Formula  Symmetry  Method  Mean density of states in a window of roughly ±0.2 eV centred on E$_{F}$ [states/eV per atom]  ⟨v$_{F}$⟩ [10⁵ m/s]
rhombohedral lanthanum cobalt silicide La$_{2}$CoSi  R3m, #160  DFT-HSE06  0.749  3.102